Computed values

r²SCAN predicts that CsNd2Br7 in Cmc21 (remark: 4f moments left out) has a net moment of 0.0 μB per atom.